formula; space group; method; remark; formation energy referenced to the P4/nbm phases of BiVO4 and SbVO4 [meV per atom]
BiSbV2O8; P422, no. 89; PET-OMAD-S (machine-learned potential); doubtful: the cell and its end members may not have kept one structure; 1.764